{"compound": "Ca2PtGeP4", "space_group": "#1", "method": "r²SCAN", "E_form [eV per atom]": -0.9}